Calculations on a surface O atom (bonded to Si, and to S of the adsorbate; 1.2 Å below the adsorbate-free surface's top heavy atom) beside adsorbed atomic S on low-cristobalite SiO2 (101) facet terminated by single silanols at 4.9/nm² (coverage 0.61 per nm²) with r2SCAN on r2SCAN+rVV10 geometries (remark: at best metastable, as a reacted form is lower; a bond of the surface opens) yield a Bader charge on O in the ground state of -1.37 e and a Bader charge on O in the core-hole state, including the charge of the hole of -0.80 e.